Computed values

With r2SCAN+U, we obtain for the lithium lead nickel oxide LiPb2NiO6 (P1) a DOS effective mass md* of the conduction band of 0.33 m₀, a conduction-band effective DOS at 300 K of 4.7e+18 cm⁻³, a ΔE to next CB (same spin) of 0.68 eV, an absolute energy difference between the majority- and minority-spin conduction band edges of 0.01 eV, a hole effective mass mp* of 2.4 m₀ and a density-of-states mass md* for holes of 2.1 m₀.
With r2SCAN+rVV10, we obtain for BaSrZnSe3 (Pnma) a DOS effective mass md* of the conduction band of 0.72 m₀, a conduction-band effective DOS at 300 K of 1.5e+19 cm⁻³, a gap to the next-higher conduction band of 0.00 eV, a hole effective mass mp* of 1.3 m₀, a density-of-states mass md* for holes of 1.9 m₀ and a VB effective density of states at 300 K of 6.4e+19 cm⁻³.
Calculations on the barium protactinium iridium sulfide Ba2PaIrS6 (Fm-3m) with r2SCAN meta-GGA yield a DOS effective mass md* of the conduction band of 8.0 m₀, a conduction-band effective DOS at 300 K of 5.7e+20 cm⁻³, a gap to the next-higher conduction band of 0.00 eV, a hole effective mass mp* of 1.1 m₀, a density-of-states mass md* for holes of 5.4 m₀ and a VB effective density of states at 300 K of 3.2e+20 cm⁻³.
With r2SCAN+rVV10, we obtain for defect chalcopyrite HgAl2Te4 a DOS effective mass md* of the conduction band of 0.35 m₀, a conduction-band effective DOS at 300 K of 5.3e+18 cm⁻³, a gap to the next-higher conduction band of 0.91 eV, a hole effective mass mp* of 0.64 m₀, a density-of-states mass md* for holes of 1.4 m₀ and a VB effective density of states at 300 K of 4.1e+19 cm⁻³.
Calculations on K3BiP2S8 (P2_12_12_1) with r2SCAN+rVV10 yield a DOS effective mass md* of the conduction band of 1.6 m₀, a conduction-band effective DOS at 300 K of 4.9e+19 cm⁻³, a gap to the next-higher conduction band of 0.00 eV, a hole effective mass mp* of 1.4 m₀, a density-of-states mass md* for holes of 2.8 m₀ and a VB effective density of states at 300 K of 1.2e+20 cm⁻³.
With r2SCAN+U, we obtain for the strontium chromium oxide Sr2CrO4 (P2_1/c) a DOS effective mass md* of the conduction band of 4.2 m₀, a conduction-band effective DOS at 300 K of 2.2e+20 cm⁻³, a ΔE to next CB (same spin) of 0.03 eV, a hole effective mass mp* of 8.3 m₀, a density-of-states mass md* for holes of 6.4 m₀ and a VB effective density of states at 300 K of 4.1e+20 cm⁻³.
Calculations on Ba3CuSb2O9 (Cmc2_1) with r2SCAN meta-GGA yield a DOS effective mass md* of the conduction band of 0.35 m₀, a conduction-band effective DOS at 300 K of 5.3e+18 cm⁻³, a ΔE to next CB (same spin) of 0.19 eV, a hole effective mass mp* of 4.8 m₀, a density-of-states mass md* for holes of 5.5 m₀ and a VB effective density of states at 300 K of 3.3e+20 cm⁻³.
Calculations on the rubidium tin bromide Rb2Sn3Br8 (C2/m) with r2SCAN+rVV10 yield a DOS effective mass md* of the conduction band of 0.65 m₀, a conduction-band effective DOS at 300 K of 1.3e+19 cm⁻³, a gap to the next-higher conduction band of 0.59 eV, a hole effective mass mp* of 4.5 m₀, a density-of-states mass md* for holes of 10 m₀ and a VB effective density of states at 300 K of 8e+20 cm⁻³.
Calculations on the palladium titanium fluoride PdTiF6 (R-3) with r2SCAN meta-GGA yield a DOS effective mass md* of the conduction band of 16 m₀, a conduction-band effective DOS at 300 K of 1.6e+21 cm⁻³, a ΔE to next CB (same spin) of 0.01 eV, a hole effective mass mp* of 8.8 m₀, a density-of-states mass md* for holes of 11 m₀ and a VB effective density of states at 300 K of 9.1e+20 cm⁻³.
Calculations on Ga3Te3I (Pnma) with r2SCAN+rVV10 yield a DOS effective mass md* of the conduction band of 0.36 m₀, a conduction-band effective DOS at 300 K of 5.5e+18 cm⁻³, a gap to the next-higher conduction band of 0.00 eV, a hole effective mass mp* of 1.8 m₀, a density-of-states mass md* for holes of 4.3 m₀ and a VB effective density of states at 300 K of 2.3e+20 cm⁻³.
Calculations on BeInAlSe4 (I-4) with r2SCAN meta-GGA yield a DOS effective mass md* of the conduction band of 0.26 m₀, a conduction-band effective DOS at 300 K of 3.4e+18 cm⁻³, a gap to the next-higher conduction band of 0.95 eV, a hole effective mass mp* of 0.92 m₀, a density-of-states mass md* for holes of 2.5 m₀ and a VB effective density of states at 300 K of 9.9e+19 cm⁻³.
With r2SCAN meta-GGA, we obtain for the calcium niobium nitride CaNb2N4 (Cmcm) a DOS effective mass md* of the conduction band of 0.68 m₀, a conduction-band effective DOS at 300 K of 1.4e+19 cm⁻³, a gap to the next-higher conduction band of 0.50 eV, a hole effective mass mp* of 0.55 m₀, a density-of-states mass md* for holes of 0.52 m₀ and a VB effective density of states at 300 K of 9.4e+18 cm⁻³.
Calculations on the sodium neodymium telluride NaNdTe2 (R-3m) with r2SCAN+rVV10 yield a DOS effective mass md* of the conduction band of 1.2 m₀, a conduction-band effective DOS at 300 K of 3.1e+19 cm⁻³, a gap to the next-higher conduction band of 2.12 eV, a hole effective mass mp* of 0.66 m₀, a density-of-states mass md* for holes of 1.3 m₀ and a VB effective density of states at 300 K of 3.6e+19 cm⁻³.
With r2SCAN+rVV10, we obtain for the barium strontium manganese selenide BaSr2MnSe4 (Cmcm) a DOS effective mass md* of the conduction band of 0.72 m₀, a conduction-band effective DOS at 300 K of 1.5e+19 cm⁻³, a ΔE to next CB (same spin) of 0.11 eV, a hole effective mass mp* of 1.6 m₀, a density-of-states mass md* for holes of 2.8 m₀ and a VB effective density of states at 300 K of 1.2e+20 cm⁻³.
With r2SCAN meta-GGA, we obtain for the potassium thallium lutetium fluoride KTl2LuF6 (I4/m) a DOS effective mass md* of the conduction band of 0.99 m₀, a conduction-band effective DOS at 300 K of 2.5e+19 cm⁻³, a gap to the next-higher conduction band of 0.66 eV, a hole effective mass mp* of 4.3 m₀, a density-of-states mass md* for holes of 5.5 m₀ and a VB effective density of states at 300 K of 3.2e+20 cm⁻³.
Calculations on the rubidium copper hydride RbCuH2 (Fd-3m) with r2SCAN meta-GGA yield a DOS effective mass md* of the conduction band of 0.25 m₀, a conduction-band effective DOS at 300 K of 3.1e+18 cm⁻³, a gap to the next-higher conduction band of 1.35 eV, a hole effective mass mp* of 2.0 m₀, a density-of-states mass md* for holes of 3.6 m₀ and a VB effective density of states at 300 K of 1.7e+20 cm⁻³.